Simulation summary

Compound  Space group  Case  Method  Remark  Result
zinc blende ZnS with Cd on 25% of the cation sites  -  stress-free, one quasi-random Zn36Cd12S48 cell  PBEsol  not checked against measurements  lattice parameter a 5.470 Å
Be/Ti co-doped rocksalt AlN with 25% Be and 25% Ti on the cation sites  -  zero pressure, one Al24Be12Ti12N48 SQS  LDA  not checked against measurements  lattice parameter a 4.038 Å
perovskite-type BaZrO3 in which niobium replaces 1 of the zirconium atoms and nitrogen replaces 1 of the oxygen atoms in 8 formula units  -  lowest-energy config. found, stress = 0, SG P4, pseudocubic a ≤ b ≤ c  PBEsol  not checked against measurements  lattice parameter a 4.157 Å; lattice constant b 4.157 Å; cell parameter along the c axis 4.197 Å; V_cell/Z 72.50 Å³; mean metal–anion–metal bridging angle between octahedra 173.2 deg
perovskite-type SrTiO3 in which sodium replaces 2 of the strontium atoms and niobium replaces 2 of the titanium atoms in 8 formula units  -  a single stress-free quasirandom cell with Cm symmetry, pseudocubic lattice constants a ≤ b ≤ c  LDA  not checked against measurements; functionals give different space groups  lattice parameter a 3.853 Å; lattice constant b 3.870 Å; cell parameter along the c axis 3.870 Å; V_cell/Z 57.71 Å³; mean metal–anion–metal bridging angle between octahedra 166.5 deg; maximum deviation of the cell angles from 90° 0.2 deg
AlN, layered hexagonal, buckling suppressed by constraint, cation-site dopants B (12.5%) and Gd (12.5%)  -  zero pressure, one Al36B6Gd6N48 SQS  r2SCAN+rVV10  not checked against measurements  lattice parameter a 3.377 Å; unit-cell edge c 4.315 Å
layered hexagonal phase of Zn0.67Mg0.33O with yttrium on 12.5% of the cation sites and a compensating cation-vacancy concentration of 6.25% of those sites, constrained to stay flat  -  zero pressure, one Zn23Mg16Y6O48 SQS  PBEsol  not checked against measurements  lattice parameter a 3.511 Å; unit-cell edge c 4.431 Å
YPtGe2  Immm  axes a < b < c  r2SCAN  -  lattice parameter a 4.321 Å; lattice constant b 8.699 Å; unit-cell edge length c 16.445 Å
HfO2 (polar orthorhombic, Pca2_1) with Mg on 3.12% of cation sites and O-site vacancies of which 1.56% of O sites are compensating and 1.56% uncompensated  -  zero pressure, one Hf31MgO62 SQS  r2SCAN  not checked against measurements  lattice parameter a 5.234 Å; b 5.024 Å; unit-cell edge c 5.063 Å
wurtzite Zn0.67Mg0.33O doped with Ge (4.17% of cation sites), charge-compensated by cation vacancies (4.17% of cation sites)  -  zero pressure, one Zn28Mg16Ge2O48 SQS  HSE06  not checked against measurements  lattice parameter a 3.263 Å; unit-cell edge c 5.162 Å
rock salt AlN with Be on 25% of the cation sites and Si on 25% of the cation sites  -  stress-free, one quasi-random Al24Be12Si12N48 cell  LDA  not checked against measurements  lattice parameter a 3.928 Å
zinc blende Al0.75Sc0.25N with P on 2.08% of the anion sites  -  stress-free, one quasi-random Al36Sc12PN47 cell  r2SCAN+rVV10  not checked against measurements  lattice parameter a 4.511 Å
layered hexagonal (held flat) AlN with Y on 33.3% of the cation sites  -  clamped to the wurtzite phase's (0001) plane at -3% biaxial strain, one quasi-random Al32Y16N48 cell  PBEsol  not checked against measurements  lattice parameter a 3.250 Å; unit-cell edge c 5.606 Å
rocksalt-structured MgO/ZnO superlattice with (111) interfaces  -  stress-free R-3m phase, 3/1 cation-plane repeat, referred to the pseudocubic cell with a ≤ b ≤ c  LDA  not checked against measurements  lattice parameter a 4.176 Å; lattice constant b 4.176 Å; cell parameter along the c axis 4.176 Å; V_cell/Z 18.21 Å³; maximum deviation of the cell angles from 90° 0.1 deg
layered hexagonal (held flat) GaN with Zn on 16.7% of the cation sites and Zr on 16.7% of the cation sites  -  clamped to the wurtzite phase's (0001) plane at -2% biaxial strain, one quasi-random Ga32Zn8Zr8N48 cell  r2SCAN+rVV10  not checked against measurements  lattice parameter a 3.201 Å; unit-cell edge c 5.261 Å
Ga/Lu co-doped rocksalt AlN with 16.7% Ga and 16.7% Lu on the cation sites  -  zero pressure, one Al32Ga8Lu8N48 SQS  LDA  not checked against measurements  lattice parameter a 4.184 Å
layered hexagonal phase of Zn0.67Mg0.33O with cerium on 2.08% of the cation sites and a compensating cation-vacancy concentration of 2.08% of those sites, constrained to stay flat  -  zero pressure, one Zn30Mg16CeO48 SQS  LDA  not checked against measurements  lattice parameter a 3.409 Å; unit-cell edge c 4.302 Å
rutile TiO2 with 1 B_Ti and 1 H_i per 16-f.u. cell  -  most stable of the configurations tested, unstressed P1 structure, axes as in ideal rutile with a ≤ b  PBEsol  not checked against measurements; the rutile cell can't hold a distortion that may lower it  lattice parameter a 4.583 Å; lattice constant b 4.641 Å; cell parameter along the c axis 2.925 Å; V_cell/Z 31.10 Å³; maximum deviation of the cell angles from 90° 0.2 deg
ZB GaN containing 16.7% calcium and 16.7% tin (cation basis)  -  zero pressure, one Ga32Ca8Sn8N48 SQS  r2SCAN+rVV10  not checked against measurements  lattice parameter a 4.684 Å
Zn-doped layered hexagonal BeO (4.17% of cation sites, layers held flat)  -  zero pressure, one Be46Zn2O48 SQS  PBEsol  not checked against measurements  lattice parameter a 2.725 Å; unit-cell edge c 5.038 Å
rutile TiO2 with 4 Mg for Ti and 8 Sb for Ti in 12 formula units  -  lowest arrangement found, stress-free, space group P42/mnm, the ideal rutile cell's axes a ≤ b  PBEsol  not checked against measurements  lattice parameter a 4.681 Å; lattice constant b 4.681 Å; cell parameter along the c axis 3.105 Å; V_cell/Z 34.02 Å³
rutile TiO2 with 4 interstitial H and 1 Ti vacancy in 16 formula units  -  most stable of the configurations tested, unstressed P1 structure, axes as in ideal rutile with a ≤ b  LDA  not checked against measurements; the rutile cell can't hold a distortion that may lower it  lattice parameter a 4.563 Å; lattice constant b 4.575 Å; cell parameter along the c axis 2.917 Å; V_cell/Z 30.45 Å³; maximum deviation of the cell angles from 90° 0.5 deg
Ca-doped wurtzite ZnS with Ca on 25% of cation sites  -  zero pressure, one Zn36Ca12S48 SQS  r2SCAN+rVV10  not checked against measurements  lattice parameter a 3.964 Å; unit-cell edge c 6.275 Å
Sr/Ti co-doped rocksalt AlN with 12.5% Sr and 12.5% Ti on the cation sites  -  zero pressure, one Al36Sr6Ti6N48 SQS  LDA  not checked against measurements  lattice parameter a 4.261 Å
ZB GaN containing 16.7% strontium and 16.7% tin (cation basis)  -  zero pressure, one Ga32Sr8Sn8N48 SQS  r2SCAN  not checked against measurements  lattice parameter a 4.741 Å